Calculated properties

DFT-PBEsol gives Zn2SnSiAs4 (space group I-42m) (+1.6% biaxial strain in the (001) plane) (remark: without LO-TO splitting) a highest optical phonon frequency at Γ of 389 cm^-1.

DFT-r2SCAN gives Cs$_{2}$Li$_{2}$SeTe (space group P4mm, no. 99) a directionally averaged hole effective mass (harmonic mean) of 0.915 m_0.